Computed values

HISS run on Y4SnC2Bi (P-6m2), (11-20) surface, 5.4 Å film finished: E_vac − EF = 2.66 eV
r2SCAN meta-GGA run on MnNi5 (Cmmm), (100) surface, 7.0 Å film finished: E_vac − EF = 4.55 eV
r²SCAN+rVV10 run on CuNi₂Ti(110) surface (P4/mmm), 4.3-Å-thick slab finished: E_vac − EF = 4.59 eV
GGA-PBEsol run on Ge₃SiTiW(100) surface (C2), 4.2-Å-thick slab finished: E_vac − EF = 4.64 eV
optB86b-vdW run on VNi (P4/mmm), (110) surface, 10.6 Å film finished: E_vac − EF = 4.49 eV
r2SCAN meta-GGA run on Au₂IrZn₅(100) surface (I4/mmm), 4.0-Å-thick slab (remark: doubtful: the cells may differ in a second way, such as a distortion that only some of them made, so their differences needn't come from the stated change) finished: E_vac − EF = 4.35 eV
DFT-LDA run on CuFePd₃(100) surface (Cmcm), 3.9-Å-thick slab finished: E_vac − EF = 5.18 eV
r2SCAN meta-GGA run on Al₄AuPdY₂(010) surface (Amm2), 6.5-Å-thick slab finished: E_vac − EF = 4.08 eV
GGA-PBEsol run on Be2Hf (P6/mmm), (11-20) surface, 9.4 Å film finished: E_vac − EF = 4.30 eV
HSEsol run on InSnZr(001) surface (Cmcm), 10.4-Å-thick slab finished: E_vac − EF = 4.16 eV
r²SCAN+SOC run on AgInSrZn₂(100) surface (Imm2), 6.5-Å-thick slab finished: E_vac − EF = 3.43 eV
r2SCAN meta-GGA run on Ta2RuAl3 (P63/mmc), (10-10) surface, 4.4 Å film finished: E_vac − EF = 3.94 eV